Simulation summary

According to MACE-MPA-0 (machine-learned potential), hexagonal InGeSb [P6₃mc, #186] has an E_f of 0.08 eV atom⁻¹.